{"formula": "rock salt barium telluride", "xc": "GW (G₀W₀@PBEsol)", "calculated band gap [eV]": 2.44}
{"formula": "HfSTe", "case": "sheet, two layers, turned 180°, Te over Te", "xc": "PBE", "workfunction [eV]": 4.86}